G0W0 with spin-orbit coupling predicts that CdClLiTe in I212121 has a calculated band-gap energy of 3.58 eV.
r²SCAN gives the (100) surface plane of Co3GeSi2 in P21 (remark: on (100), O next to Co and Ge, H to Co) a final-state energy for H2O dissociation onto adjacent sites (r2SCAN) of 0.26 eV.